With hybrid DFT (HSE06), we obtain for PtTe2 in Pnnm a DOS within ~0.2 eV of EF of 0.591 states/eV per atom.